According to r²SCAN + a Boltzmann size-effect model, Os2Al3 (space group I4/mmm) ((101) top surface, current in that plane and perpendicular to [010], single crystal with fully diffuse surfaces) (remark: not checked against measurements; its bulk resistivity comes from a calculation that missed its lab check) has a square-wire resistivity at 295 K (5 nm wide) of 135 μΩ cm, a square-wire resistivity at 295 K (10 nm wide) of 85.2 μΩ cm and a square-wire resistivity at 295 K (20 nm wide) of 61.1 μΩ cm.